Computed values

We ran r²SCAN on AgNiF4 (space group I41md, no. 109) and found that its maximum altermagnetic splitting ΔE_max is 0.22 eV, its average AM spin splitting is 0.032 eV and its energy gain of the most stable altermagnetic configuration over the lowest non-altermagnetic one is 25.9 meV per magnetic atom. We ran r2SCAN+U on KCuCl3 (space group Cmcm, no. 63) and found that its maximum altermagnetic splitting ΔE_max is 0.07 eV, its average AM spin splitting is 0.011 eV and its energy gain of the most stable altermagnetic configuration over the lowest non-altermagnetic one is 2.0 meV per magnetic atom.